First-principles data

When Fe<sub>2</sub>Mn<sub>2</sub>Sc<sub>4</sub>Si<sub>3</sub>Ge (space group Pm) (2 + 2 superlattice) is calculated with r2SCAN meta-GGA, the average nearest-neighbor distance around Mn (CN = 4) is 2.517 angstrom and the average nearest-neighbor distance around Fe (CN = 4) is 2.514 angstrom.